First-principles data

Y2Mn3Ge4 in #64 / DFT (r2SCAN) / maximum ρλ over the transport axes: 45.6 ×10⁻¹⁶ Ω m² / degree of spin polarization of the current: 30 %